Calculated properties

crystal  case  theory  remark  result
surface step H₂O* + F* → HF* + OH* on the (321) face of molybdenum  -  rev-vdW-DF2  -  TS O···H distance (bond cleavage) 1.30 Å; length of the forming H-F bond in the transition state 1.09 Å; modulus of the imaginary harmonic frequency of the transition structure on a rigid slab 152 cm⁻¹; Bader charge on the adsorbate in the transition state (net) -0.70 e; ZPE difference between transition state and initial state -0.06 eV
H-terminated Si(100)-(2×1) (one H per dimer atom)  O atom (in Cl2HMoO; bonded to Mo) of reacted MoO2Cl2 (split into Cl2HMoO (with H from the slab, on Si) and O (on Si)), surface concentration Γ = 0.85 nm⁻²  r²SCAN on r²SCAN+rVV10 geometries  other products may be lower; less sure, as electrons probably drifted into a level that the hole pulls down  Bader atomic charge q(O) in the core-hole final state, hole charge counted -0.52 e; change in adsorbate Bader electron population from the ground state to the core-hole state (overestimates electron transfer) 0.60
Σ11 (113)[1-10] symmetric tilt grain boundary in fcc Ir  bicrystal model of 22 sites under tension normal to the boundary plane, in-plane strain held at zero, 0 K, min. width 2.7 Å, boundary-to-boundary distance 13 Å, 450 eV basis cutoff  RPBE  not checked against measurements; usually a few % past an instability  ideal tensile strength (maximum normal stress) 33.6 GPa
dissociation step *Co(PF₃)₄ → *Co(PF₃)₃ + *PF₃ on the (110) facet of CoAl terminated by both Al and Co  -  RPBE//rev-vdW-DF2  -  forward activation barrier from the adsorbed reactant 0.04 eV
alpha-aluminum(III) oxide  Hᵢ defect, -1 charge state, excluding phonon scattering by free carriers, isotropic average  HSE06 (partly with r²SCAN force constants) + T-matrix and Boltzmann transport  the same calculation in r2SCAN missed its lab check on dopants that give free carriers; the defect's scattering is probably a little low  lattice thermal conductivity at room temperature for a defect concentration of 1 × 10¹⁷ cm⁻³ 37.3 W m⁻¹ K⁻¹; lattice thermal conductivity at room temperature for a defect concentration of 1 × 10¹⁸ cm⁻³ 37.3 W m⁻¹ K⁻¹; lattice thermal conductivity κl (300 K, 1e19 defects/cm³) 36.7 W m⁻¹ K⁻¹; κL at room temperature with 1 × 10²⁰ defects/cm³ 32.2 W m⁻¹ K⁻¹; κ_lat(300 K) at a defect concentration of 1×10²¹ cm⁻³ 19.5 W m⁻¹ K⁻¹
Sc-substituted wurtzite GaN (33.3% of all cation sites) with substitution limited to every second c-plane cation layer  no applied stress or strain, modeled with a Ga₃₂Sc₁₆N₄₈ cell  r²SCAN+rVV10  not checked against measurements  static relative permittivity εr normal to c at constant strain 10.94; c-axis static dielectric constant, strain-clamped 12.21
P_Se defect in a free-standing 1T-ZrSe₂ monolayer  -  r²SCAN+rVV10  depends on the cell's size; such values missed their lab check  (+1/+2) double donor level above the valence band -0.39 eV; (+1/+2) double donor level below the conduction band 1.23 eV; position of the +2/+1 defect transition level relative to E_vac -6.38 eV
a-InGaZnO₄  Ga atom (bonded to 5 O; 2.89 Å from the defect) at interstitial H (charge +1; as a hydroxyl; nearest metals Ga at 2.4 Å, Zn at 2.4 Å, Zn at 2.5 Å, Zn at 2.8 Å and Ga at 2.9 Å)  HSE06 on r²SCAN geometries  such values missed their lab check; a learned potential made the glass  ⁷¹Ga QCC (C_Q) 12.5 MHz
clean Si(001)-2×1 with one Ga atom just underneath the site  reaction SiH2Cl2(g) → SiHCl2* + H* (dissociative adsorption) at the two atoms of one dimer (bare Si and bare Si), 2.36 nm² surface cell  transition-state theory on r²SCAN+rVV10  this method missed its lab check on barriers  log10 of the surface reaction rate constant in s⁻¹, starting from the adsorbed state, at 800 °C 11.4; log10 of the surface reaction rate constant in s⁻¹, starting from the adsorbed state, at 1000 °C 11.5
isolated neutral B–Ta diatomic system  best candidate found for the electronic ground state  scalar-relativistic r²SCAN  -  highest occupied orbital eigenvalue εH at 1.6 Å -4.76 eV; highest occupied orbital eigenvalue εH at 1.8 Å -4.56 eV
gas-phase reaction GaH2Br → GaH + HBr  -  PBE0-D3(BJ)  not checked against measurements  ΔrH(298 K) 197.4 kJ/mol; reaction entropy change at 298 K, 1 bar 122 J/(mol K)
phosphosilicate glass with one P to eight Si (modelled as Si32P4O74)  reaction P-O + H2O → P-OH + H-O of one molecule with one P-O bond, mean over 3 typical bonds  PBE0-D3(BJ) on r²SCAN+rVV10 geometries  the same calculation in r2SCAN+rVV10 missed its lab check on reaction energies; the glass is a bond-switching model  energy of reaction from the separated gas molecule and glass, negative when energetically favored 0.21 eV